First-principles data

- YZnPS (space group R-3m), nanosheet, 2-layer: HSE06+D3 average nearest-neighbor distance 2.516 Å, thickness d from the bottommost to the topmost atom 22.00 Å, average spacing between adjacent layers 12.55 Å
- AgCuZn2 (space group I-4m2), (100) surface, 7.4 Å film: DFT-r2SCAN average nearest-neighbor distance 2.593 Å, film thickness t from the outermost nuclear positions 5.773 Å, min. internuclear distance 2.521 Å
- AuZn4Ga (space group P4/mmm), (110) surface, 7.3 Å film: DFT-r2SCAN average nearest-neighbor distance 2.589 Å, film thickness t from the outermost nuclear positions 5.099 Å, min. internuclear distance 2.546 Å
- La<sub>4</sub>InTe<sub>3</sub> (space group I4/mmm), (100) slab, slab thickness = 6.4 Å: DFT-r2SCAN average nearest-neighbor distance 3.220 Å, film thickness t from the outermost nuclear positions 3.781 Å, min. internuclear distance 3.103 Å